First-principles data

formula & system & method & remark & intensity-weighted band centre (harmonic) [cm-1] \\
\hline
clean W(110) & band of the Mo-C stretch of C bonded to Mo and O (mixed with the skeletal bend at C bonded to Mo and O; 2 modes per cell) at the reacting site after the step Mo(CO)6 → Mo(CO)5* + CO*, 1.1 nm² cell & rev-vdW-DF2 & such values missed their lab check in r2SCAN+rVV10; the product may have lower forms & 414 \\